{"formula": "Li2PtSn", "sg": "#216", "xc": "r2SCAN", "volume per atom [A^3/atom]": 15.7}